ordered MgSi0.5Ge0.5PAs (No. 1), P1 order with 50% unlike pairs | PBEsol+D3(BJ) (remark: doubtful: it includes the strain energy of another functional's geometry) | E_form: -0.3 eV per atom
Al5Ni4 (No. 2) | hybrid DFT (HSE06) | atomic volume: 12 A^3/atom